DFT results

Sb(BF4)F4 (Cmcm) was studied in hybrid DFT (HSE06), where its computed E$_g$^dir equals 7.03 eV.
Ba$_2$MoO$_4$ (Immm, #71) was studied in r2SCAN+U, where its enthalpy of formation equals -2.72 eV atom⁻¹.
Sr3Sc2O6 (Cmcm) was studied in hybrid DFT (HSE06), where its computed E$_g$^dir equals 4.04 eV, its density ρ equals 4.52 g cm⁻³ and its energy relative to competing phases equals 35 meV/atom.
Within r2SCAN+rVV10, Al$_2$Nb$_8$V$_5$Te$_{24}$ (R$\bar{3}$m, #166) (remark: the magnetic order is undecided) is found to have a maximum on-site magnetic moment of 2.24 μB, a magnetisation μ$_{0M}$ of 0.00 T, an absolute spin polarisation at the Fermi level of 0.00 % and an energy by which FM order is favored over the best competing order of -2.8 meV per magnetic atom.
CaAl$_2$F$_8$ (C2/m, #12) was studied in DFT (r2SCAN), where its enthalpy of formation equals -3.94 eV atom⁻¹.
Within HSE06 fit to orders, Cr$_2$Si$_5$O$_{12}$ (C2, #5) (transition: Néel) is found to have a mean-field T_N from exchange constants fitted to magnetic orderings in HSE06 of 1040 K, a Curie–Weiss temperature Θ$_{CW}$ from a spin-model fit to HSE06 energies of magnetic orders of -1263 K, a width of the magnon spectrum from mapping HSE06 energies of magnetic orders onto a spin model of 126 meV and a magnon velocity from HSE06 energy mapping of 47.3 km s⁻¹.
Within DFT (r2SCAN), Nb$_2$Mn$_2$Al (C2/m, #12) is found to have a bulk modulus K of 126 GPa.
ThFe2AlC (Cmcm) was studied in DFT (r2SCAN), where its density ρ equals 8.17 g cm⁻³, its energy relative to competing phases equals 89 meV/atom, its atomisation energy per atom equals 5.52 eV atom⁻¹ and its N(E$_F$) equals 0.39 per eV per atom.
LaRuSiO$_5$ (P2$_1$/c, #14) was studied in DFT (r2SCAN), where its average volume per atom equals 12.8 Å^3/atom.
Within r2SCAN+rVV10, Au$_2$Sn$_2$O$_3$ (P1, #1) is found to have a density ρ of 10.95 g cm⁻³, an energy relative to competing phases of 46 meV/atom and an atomisation energy per atom of 4.53 eV atom⁻¹.
Experiment gives Th3N4 (hexagonal, R-3m) a density of 10.55 g/cm³ (X-ray). Th$_3$N$_4$ (I$\bar{4}$3d, #220) was studied in DFT (r2SCAN), where its density ρ equals 11.20 g cm⁻³, its energy relative to competing phases equals 107 meV/atom and its atomisation energy per atom equals 7.02 eV atom⁻¹.
Ni$_3$GeS$_5$ (R$\bar{3}$m, #166) was studied in r2SCAN+rVV10, where its average volume per atom equals 16.2 Å^3/atom.
Within r2SCAN+U, the (10$\bar{1}$4) surface of InCr$_2$W$_2$O$_3$F$_9$ (R32, #155) (remark: may be polar) is found to have a surface formation energy of 1.10 J/m2.
When RbF (Fm-3m) is measured, the band gap is 10.4 eV. RbF (Pm$\bar{3}$m, #221) was studied in hybrid DFT (HSE06), where its computed E$_g$^dir equals 8.40 eV.
Within DFT (r2SCAN), TiRu$_2$O$_6$ (Pbcn, #60) is found to have a net magnetization of 0.00 μ_B/atom.
ScAl$_3$C$_3$ (P6$_3$/mmc, #194) was studied in r2SCAN+rVV10, where its net magnetization equals 0.00 μ_B/atom.
RuO(NO$_3$)$_2$ (P2$_1$/c, #14) was studied in r2SCAN+rVV10, where its average volume per atom equals 12.2 Å^3/atom.
YMnB2 (Pnma) was studied in DFT-PBEsol, where its density ρ equals 6.09 g cm⁻³, its energy relative to competing phases equals 58 meV/atom and its N(E$_F$) equals 0.19 per eV per atom.
Within DFT (r2SCAN), IrTaO4 (Cmmm) is found to have a density ρ of 10.72 g cm⁻³, an atomisation energy per atom of 6.42 eV atom⁻¹ and a N(E$_F$) of 0.163 per eV per atom.
LaYMgO$_4$ (P2$_1$/m, #11) was studied in r2SCAN+rVV10, where its average volume per atom equals 13.8 Å^3/atom.
The (211) surface of Co$_2$Be (I4/mcm, #140) was studied in DFT (r2SCAN), where its surface formation energy equals 2.50 J/m2.
Within DFT (r2SCAN), Ti$_3$CrC$_4$ (Cmmm, #65) is found to have an average volume per atom of 9.8 Å^3/atom.
La$_3$MnN$_5$ (I4/mcm, #140) was studied in DFT (r2SCAN), where its modulus of elasticity in shear equals 67 GPa and its Young's modulus equals 174 GPa.
Lu$_2$Cr$_7$N$_9$ (R$\bar{3}$, #148) was studied in hybrid DFT (HSE06), where its computed E$_g$^dir equals 2.40 eV, its density ρ equals 7.90 g cm⁻³ and its energy relative to competing phases equals 65 meV/atom.